Computed values

At the optB88-vdW//rev-vdW-DF2 level, atomic H adsorbed on Rh(211) precovered with 11.2 H per nm² (1.78 nm² cell) (remark: the same calculation in rev-vdW-DF2 missed its lab check on clean surfaces) shows a formation energy referenced to gas-phase H$_2$ of -0.40 eV.
According to optB88-vdW//rev-vdW-DF2, C2H5 adsorbed on Ru(0001) precovered with 2.9 tmm per nm² (1.02 nm² cell, tmm: trimethylenemethane) (remark: the same calculation in rev-vdW-DF2 missed its lab check on clean surfaces) has a ΔE$_{form}$ (ref. CH$_4$(g) and H$_2$(g)) of 1.53 eV and an adsorption energy relative to that on the clean surface (positive = destabilized) of 0.70 eV.
At the r2SCAN+rVV10//rev-vdW-DF2 level, COOH(ads) on Ir(211) with an initial acetylacetonate coverage of 1.6 per nm² (1.82 nm² cell, acac: acetylacetonate) (remark: the same calculation in rev-vdW-DF2 missed its lab check on clean surfaces; the layer has a lower arrangement that the search missed; the search may have missed a lower arrangement of the layer) shows a formation energy E$_f$ with respect to gaseous H$_2$O, CH$_4$ and H$_2$ of 0.54 eV.